First-principles data

At the DFT (r2SCAN) level, a (001)-oriented Sr₂Sn surface (Pnma) (15.0 Å thick layer) shows a γ_surf of 0.57 J/m^2.
At the HSE12s level, a (001)-oriented BaMgAg surface (Pnma) (9.0 Å thick layer) (remark: doubtful: it includes the strain energy of another functional's geometry) shows a γ_surf of 0.50 J/m^2.
According to DFT (r2SCAN), a (101̄0)-oriented Cd₂ZnS₃ surface (P6₃mc) (10.4 Å thick layer) has a γ_surf of 0.38 J/m^2.
According to optB86b-vdW, a (010)-oriented ordered InP₀.₅As₀.₅ surface (Pmc2₁) (7.3 Å thick layer) (remark: doubtful: it includes the strain energy of another functional's geometry) has a γ_surf of 0.56 J/m^2.